Computed values

[r2SCAN] NaBe2(BO3)F2 (sodium beryllium fluoroborate) (C2, no. 5): hole mass parallel to the c-axis = 2.3 mₑ, hole effective mass along the b axis = 4.1 mₑ
[r2SCAN] Sr2HgNpO6 (C2/m): hole effective mass along the b axis = 1.8 mₑ, hole mass parallel to the c-axis = 2.4 mₑ
[r2SCAN+U+rVV10] MnThBr6 (P-31m, no. 162): m_h (∥ ab) = 5.3 mₑ, hole mass parallel to the c-axis = 7.9 mₑ
[r2SCAN] LiCmTi2O6 (Pmc2_1, no. 26): hole effective mass along the b axis = 3.0 mₑ, hole mass parallel to the c-axis = 23 mₑ